According to DFT-r2SCAN, Ca2Pt2Ga (C2/c) has a shear modulus of 37 GPa and a Young's modulus of 97 GPa.